Computed values

PBEsol gives rutile TiO2 ((111) film at +1% biaxial strain, space group C2, the ideal rutile cell's axes a ≤ b, single domain at 0 K and fixed strain) (remark: the same calculation in r2SCAN+rVV10 missed its lab check; undoped rutile TiO2 comes out much too soft) a permittivity between fields of ±1 MV/cm (normal to the film) of 363, a polarization induced by 1 MV/cm (normal to the film) of 32.07 μC/cm² and an energy density stored at 1 MV/cm (normal to the film) of 12.40 J/cm³.

HISS gives the oxygen vacancy complexed with 2 H in the vicinity of the interface of amorphous Al$_{2}$O$_{3}$ with bixbyite-type In$_{2}$O$_{3}$(001) (0.1 angstroms inside the Al$_{2}$O$_{3}$ (amorphous) from interface 1) (remark: one site in one model; a nearby site is lower; a lower state of another sort isn't counted; a lower structure may be missing; the passivant doesn't stay bonded at the defect; the defect moves or rebonds away from this site; includes a wider rearrangement of the stack; an unsure charge correction; not checked against measurements) a binding energy (positive if bound) relative to 2 free H atoms (Fermi level at the VBM of bixbyite In2O3) of 12.58 eV and a binding energy (positive if bound) relative to 2 free H atoms (Fermi level at mid-gap of bixbyite In2O3) of 9.03 eV.